Compound; Symmetry; Functional; Result
V-Ga-Ni compound V₆GaNi; Pm3̄; r2SCAN meta-GGA; volume 13.0 Å3/atom
CaMgAgGaSe4; I-4; DFT (PBEsol); "orientationally averaged effective hole mass (harmonic average) 1.978 m₀; arithmetic mean of the Voigt and Reuss shear moduli 8.93 GPa; Hill-averaged Young's modulus 25.23 GPa; max. Γ phonon freq. (computed cell) 282.5 cm⁻¹; mixing energy relative to Mg₂AgGaSe₄ and Ca₂AgGaSe₄ in the I4̄2m structure -0.699 meV/atom; Voigt-Reuss-Hill Poisson ratio ν_VRH 0.412"